## a-InGaZnO<sub>4</sub>, Zn atom (bonded to 4 O; to 5 O without the defect; 2.41 Å from the defect) at an O vacancy holding one H (charge +1; as H on metal; the missing O was bonded to 1 In, 1 Ga and 2 Zn; nearest metals Ga at 2.0 Å, Zn at 2.2 Å, Zn at 2.4 Å, In at 3.0 Å and Ga at 3.1 Å)
r2SCAN meta-GGA results
remark: not checked against measurements; a learned potential made the glass; without the cell's charged background, about 0.2 eV higher per unit of positive charge; with the core hole its sign may differ
initial-state Zn 1s core-level binding energy shift relative to the Zn average in the defect-free film: -0.14 eV
initial-state Zn 1s core-level shift (CLS) from the same atom's binding energy in the pristine structure: 0.02 eV